PET-OMat-S (machine-learned potential) gives K2NbO6Ta [P4/mmm] (+1.5% uniaxial strain along [100]) a lowest optical phonon at the zone centre (negative if imaginary) of -252.2 cm⁻¹.
DFT (PBEsol) gives wurtzite zinc(II) oxide [P6_3mc] a lowest optical phonon at the zone centre (negative if imaginary) of 94.25 cm⁻¹.
DFT (PBE) gives LiNaO4Ta2 [P-3m1] a lowest optical phonon at the zone centre (negative if imaginary) of 52.57 cm⁻¹, a mean electronic relative permittivity of 7.552 and a long-wavelength refractive index (mean over directions) of 2.748.
PET-OMat-S (machine-learned potential) predicts that PbSeSnTe [R3m] (-3.6% biaxial strain in the (0001) plane, other dimensions held) has a lowest optical phonon at the zone centre (negative if imaginary) of 50.60 cm⁻¹.